Calculated properties

Within r2SCAN, harmonic, Zr2Hf2MgCa3O12 in P4_2/n, #86 is found to have a lowest zone-center optical phonon frequency from r2SCAN (imaginary modes shown as negative) of -109 1/cm, an ω_max(Γ) (r2SCAN, no LO-TO splitting) of 792 1/cm, a r2SCAN frequency of the softest cell-doubling mode (imaginary shown as negative) of -98 1/cm, a frequency of the leading phonon instability in r²SCAN (negative, 0 if no mode is unstable) of -109 1/cm and an ω_max (r2SCAN) of 792 1/cm.